compound & case & functional & remark & infrared intensity (per cell, summed over both in-plane directions) [km/mol] \\
\hline
otherwise hydrogen-saturated 2×1 silicon (001) surface & band of the antisymmetric Ge-H stretch of GeH3 bonded to Ge (2 modes per cell) at the reacting site before the step GeH3* → GeH* + H2(g) (at the two atoms of one dimer (Ge-GeH3 and Ge-H)), A$_{cell}$ = 2.4 nm² & PBEsol & not checked against measurements; rough, from few k-points & 260 \\